Calculated properties

CO + Cl⁻ channel of DEA to gaseous ClCO; r2SCAN-D4//ωB97X-D3(BJ) (remark: not checked against measurements); 0 K thermochemical threshold energy: -2.78 eV
low quartz (SiO₂), Ir on the Si site (Ir(Si)), net magnetization 1 μB (q = +2), 0 μB (q = +1); HISS (remark: this method missed its lab check); (2+/+) thermodynamic transition level above the valence band edge: 0.43 eV; (2+/+) thermodynamic transition level below the conduction band edge: 8.54 eV
H₂O₂_ads on nickel (111); detailed balance with unit sticking on rev-vdW-DF2 (remark: this method missed its lab check on binding energies); log10(k_des/s⁻¹) at 200 °C: 9.8; log10(k_des/s⁻¹) at 300 °C: 10.7; log10(k_des/s⁻¹) at 400 °C: 11.3
an adlayer of NH2 on Cu(111), 0.9 nm² cell; optB88-vdW//rev-vdW-DF2 (remark: a forced packing, past saturation); adsorbate formation energy averaged over the layer, 14.4 nm⁻², with chemical potentials set by NH₃(g) and H₂(g): 0.81 eV
Si-O cleavage by aqueous acetic acid in a Si(OSiH₃)(OH)₂-OSiH₃ cluster representing SiO₂, 3 additional explicit water molecules, 1 M etchant, associative mechanism; r2SCAN-D4/SMD//B3LYP-D4 (remark: this method missed its lab check; in ωB97M-V/SMD it lies below a neighboring minimum, so is no barrier from that side); Gibbs energy ΔG of transition state 2 (transfer of hydrogen) relative to the infinitely separated reactants at 25 °C: 63.3 kJ/mol
zinc-blende Al₀.₆₇Sc₀.₃₃N doped with 12.5% Ca on the cation sublattice and compensated by 4.17% vacancies on the N sublattice, cell and ions relaxed to zero stress, single Al₂₆Sc₁₆Ca₆N₄₆ SQS cell; r2SCAN+rVV10 (remark: not checked against measurements); energy relative to the wurtzite-type (B4) structure: 155.2 meV per formula unit
reaction Ru(CH2CHCH2)2(cod)(g) + 14 HCOOH(g) → Ru(s) + 28 CO(g) + 25 H2(g), cod: 1,5-cyclooctadiene; r2SCAN+rVV10//rev-vdW-DF2 (remark: this method missed its lab check, putting depositions too far uphill); E_elec(products) − E_elec(reactants): 38.19 eV; reaction free energy at 200 °C with each gas at 1 bar: 6.35 eV; reaction free energy at 300 °C with each gas at 1 bar: 1.05 eV; reaction free energy at 400 °C with each gas at 1 bar: -4.28 eV
hydrogen-free a-SiOC containing 9 at.% carbon (Si₄₂C₁₀O₆₄ cell), one HCl molecule, lowest-energy interstitial site of one cell, centre 3.26 Å from the nearest pristine host atom, shortest contact with the host H···O 2.03 Å, static configuration; r2SCAN+rVV10 (remark: the glass is a bond-switching model; for the intact gas, which may also react with the glass); highest harmonic frequency of the guest (host atoms fixed): 2780 cm^-1; harmonic wavenumber ν̃ of the 2nd highest guest mode in a rigid glass matrix: 400 cm^-1; 3rd largest harmonic wavenumber of the guest species with the host immobilized: 300 cm^-1; 4th highest guest harmonic frequency in the frozen-host approximation: 80 cm^-1; 5th highest guest harmonic frequency in the frozen-host approximation: 60 cm^-1; 6th highest guest harmonic frequency in the frozen-host approximation: 50 cm^-1
interstitial oxygen in amorphous Ga₂O₃, site optimized at q = 0 to a peroxide unit, with Ga neighbors 1.86 and 2.16 Å from one O and 1.90 and 2.16 Å from the other; DD-PBE0 (remark: a learned potential made the glass; not checked against measurements, and a related check on crystals missed; one site in one model); (0/2-) thermodynamic transition level below the conduction band edge: 1.80 eV; (0/2-) thermodynamic transition level above the valence band edge: 3.17 eV
ordinary Hf–O bond in the vicinity of the interface of amorphous HfO₂ on amorphous In₂O₃, 1.5 Å into the amorphous HfO2 from interface 2, total charge 0, reaction: Hf-O + H2O → Hf-OH + H-O; r2SCAN + harmonic transition-state theory (remark: one path at one site in one model; the bonds that change differ from those named; only H's modes are counted, with one too many at the saddle; no tunnelling; not checked against measurements); forward kinetic isotope effect, kH/kD, at 125 °C: 0.9; forward kinetic isotope effect, kH/kD, at 400 °C: 0.9; kr,H/kr,D at 125 °C: 1.1; kr,H/kr,D at 400 °C: 1.1
bare Mo(110), Mo(CO)6 adsorbed on a full inhibitor layer of (dimethylamino)trimethylsilane (bound by SiMe3(NMe2) → SiC5H14N* + ½ H2; 2.0 per nm²), less one molecule per cell,, 1.54 nm² cell; r2SCAN+rVV10 (remark: not checked against measurements; the adsorbed molecule has taken so much charge that it has all but reacted); molecular adsorption energy (negative if bound): -5.73 eV
clean (111) surface of iridium, O atom (bonded to Mo, and to Ir of the surface) of intact adsorbed MoO2Cl2, adsorbed at an areal density of 0.98/nm²; RPBE ΔSCF on r2SCAN+rVV10 geometries (remark: its lab check passed, but had no case like this; partly dissociated, with a bond stretched by over 18%; at best metastable, as a reacted form is lower); O 1s BE (vs. EF, one-point calibration to experiment): 529.72 eV
(112̄0)-plane 180° domain wall of wz-Zn₀.₉₁₇Be₀.₀₈₃O, {11-20} inversion domain boundary, 240 sites, one random draw of the alloy disorder; r2SCAN+rVV10 (remark: not checked against measurements); wall energy: 218 mJ/m²; average activation energy per unit wall area for moving a flat domain wall by one step: 137 mJ/m²
non-crystalline TiO₂ with 4.1 surface OH groups per square nanometer, reaction [C6H6N]* + TiCl4 → Cl* + [C6H6N]TiCl3 at a full inhibitor layer of aniline (bound by aniline + OH* → C6H6N* + H2O; 2.7 per nm²), 1.46 nm² surface unit cell, gas-phase pressure of 10 Pa; transition-state theory on rev-vdW-DF2//r2SCAN+rVV10 (remark: not checked against measurements; a lower path may exist; from a constrained structure, not a true saddle; in the adsorbed product the ligand only bridges to the surface; one patch of a glass that a learned potential made; the products lie above the transition state; the top may be a constrained point on the way into the layer; with estimated vibrations); log10(r_net / s⁻¹) per site at 150 °C, competing reactions neglected: -2.0; log10(r_net / s⁻¹) per site at 250 °C, competing reactions neglected: 0.8; log10(r_net / s⁻¹) per site at 350 °C, competing reactions neglected: 2.4
bare Pnma-NiSi(010) (shortest cell edge along b), O atom (in OH; bonded to H, and to Si of the surface; donating an H bond to O) of reacted H2O2 (split into 2 × OH (on Si)), adsorbed at an areal density of 0.89/nm²; RPBE ΔSCF on r2SCAN+rVV10 geometries (remark: not checked against measurements; the thin slab distorts; the surface is metastable, as it has a lower form; other products may be lower); O 1s XPS chemical shift with respect to O bonded to H and O in H₂O₂ gas, with the work function of the surface before adsorption added: -5.16 eV
gaseous SiClI, name: chloroiodosilylene; ωB97M-V without VV10//ωB97X-D3(BJ); magnitude of the dipole moment: 0.97 D
B-Ta₂O₅, Sb on the Ta site (Sb(Ta)); r2SCAN with HSE06 band edges (remark: the host's gap is unsure); (0/2-) thermodynamic transition level above the valence band edge: 3.81 eV; (0/2-) thermodynamic transition level below the conduction band edge: 0.94 eV
a-InGaZnO (In:Ga:Zn = 4:2:3), In atom (bonded to 5 O and 1 H; to 5 O without the defect; 2.05 Å from the defect) at an O vacancy holding one H (charge -1; as H on metal; the missing O was bonded to 3 In and 1 Zn; nearest metals In at 1.9 Å, In at 2.2 Å, In at 2.2 Å, In at 2.4 Å and Zn at 2.9 Å); DFT-r2SCAN (remark: such values missed their lab check, which had only other elements; a learned potential made the glass; it may ionize in a larger cell; metals trap two of the electrons, and in HSE06 such forms are almost never as stable as charge +1); C_Q (e²qQ/h) of ¹¹⁵In: 269 MHz; electric-field-gradient (EFG) asymmetry η: 0.43
amorphous Al2O3 with 7.2 OH per nm², MoCl5 adsorbed on a full inhibitor layer of iodoethane (bound by EtI + H* → C2H5* + HI; 4.5 per nm²), less one molecule per cell,, 1.11 nm² cell; HSE06-D3(BJ)//r2SCAN+rVV10 (remark: not checked against measurements; a better pose may have been missed; one patch of a glass that a learned potential made; the slab has a lower form); molecular adsorption energy (negative if bound): -0.84 eV
bare W(100) slab, one impact of a neutral 15 eV He atom, incident along the normal, on a line that passes 0.19 Å from W 1.5 Å below the top and 0.21 Å from W 4.7 Å below the top, slab at 0 K; r2SCAN molecular dynamics (remark: one trajectory, not a mean); depth of the lowest point of the He trajectory below the topmost target atom (negative above it): 0.41 Å; minimum over time of the distance from the projectile to the nearest W atom: 1.14 Å; max. recoil energy (target W atoms): 0.95 eV
bilayer of MoSSe (Se-Mo-S from the bottom) on MoSSe (S-Mo-Se from the bottom) in AbA CbC stacking, stacking sequence read from the bottom up, capital letters denote anions; rev-vdW-DF2 (remark: not checked against measurements; sensitive to the choice of valence shells); energy relative to AbA BaB stacking: 28.81 meV per unit cell; interlayer gap Δz between the interfacial atomic planes: 3.336 Å
tungstenite (WS₂) (P6₃/mmc, #194), Al interstitial (Alᵢ); G0W0@r2SCAN + r2SCAN+rVV10 relaxation energies (remark: a lower state may be missing; a charge may not be stable; not converged with the cell's size; not checked against measurements); (3+/2+) thermodynamic transition level above the valence band edge: -0.15 eV
gas-phase reaction Ge2H6 + NH3 → GeH3(NH2) + GeH4; CCSD(T)//PBE0-D3(BJ) (remark: not checked against measurements); reaction enthalpy at 298 K: 33.5 kJ/mol
the gas-phase dissociative ionization e⁻ + SiS → Si + S⁺ + 2 e⁻; B2GP-PLYP-D3(BJ)//ωB97X-D3(BJ) (remark: not checked against measurements); 0 K thermochemical threshold energy: 16.45 eV
wurtzite AlN (P6₃mc, #186), P on the N site (P(N)), uncharged defects, concentration 1×10^20 cm^-3; HSE06 (partly with r2SCAN force constants) + T-matrix and Boltzmann transport (remark: the same calculation in r2SCAN missed its lab check); lattice thermal conductivity perpendicular to the c axis at 300 K: 187 W/(m·K); lattice thermal conductivity along the c axis at 300 K: 179 W/(m·K)
Si(100)-p(2×2) + 3.4 H/nm², adsorbed on the bare buckled-dimer surface, reaction 1/2 H2(g) → H(surface), 1.18 nm² slab cell; RPBE//r2SCAN+rVV10 (remark: r2SCAN+rVV10 missed its lab check on metals); coverage-averaged reaction energy, 0 → this coverage: -0.86 eV; mean differential reaction energy over the coverage step from 1.7 per nm² to this coverage: -0.88 eV
diamond-cubic Ge, H–P defect pair (Hᵢ–P(Ge)), at the measured lattice, charge 0, C3v symmetry, local vibrational mode: the highest of 4, mainly a stretch of Ge-H; RPBE (remark: the structure may be metastable in r2SCAN); harmonic vibrational frequency (64-site supercell, single k-point): 1611 cm^-1
Li + Pd system (two neutral atoms in free space), lowest-energy state found, with respect to the isolated atoms; scalar-relativistic CCSD(T) (remark: not checked against measurements); interaction energy at a separation of 0.1 Å: 9309.4 eV; interaction energy at a separation of 0.125 Å: 6409.7 eV; interaction energy at a separation of 0.15 Å: 4643.1 eV; interaction energy at a separation of 0.2 Å: 2733.0 eV; interaction energy at a separation of 0.25 Å: 1772.3 eV; interaction energy at a separation of 0.3 Å: 1193.3 eV
gas-phase reaction Si(NHEt)(OMe)3 → Si(NH2)(OMe)3 + C2H4; transition-state theory on CCSD(T)//PBE0-D3(BJ) (remark: not checked against measurements); decadic logarithm of k∞ in s⁻¹ at a temperature of 200 °C: -20.3; decadic logarithm of k∞ in s⁻¹ at a temperature of 300 °C: -14.4; decadic logarithm of k∞ in s⁻¹ at a temperature of 400 °C: -10.3
loss of one H atom from adsorbed CH₂C(O)CHC(CH₂)O to the Rh(211) surface, leaving CH₂C(O)CHC(CH)O* and H*; harmonic transition-state theory on RPBE//rev-vdW-DF2; log10 k_fwd (s⁻¹) at 200 °C: 6.0; log10 k_fwd (s⁻¹) at 300 °C: 7.3; log10 k_fwd (s⁻¹) at 400 °C: 8.1; log10 of the backward rate constant in site⁻¹ s⁻¹ at 300 °C and unit coverages: 7.2
HfO₂ on InGaZn₄O₇ (both amorphous), Zn atom (bonded to 4 O at 1.93 to 2.13 Å; 6.9 Å into the amorphous InGaZn4O7 from the interface) in a stack; r2SCAN ΔSCF on HSE06 geometries (remark: atoms' shifts narrowly missed their lab check; one small model of the interface); EB − ⟨EB⟩ for Zn 2p (average taken inside the amorphous InGaZn₄O₇): -0.16 eV
the reaction SiCl2CH3* → SiClCH3* + Cl* on Co/Si-terminated CoSi(100); rev-vdW-DF2 (remark: this method missed its lab check); activation energy (Ea) relative to the adsorbed reactant state: 0.14 eV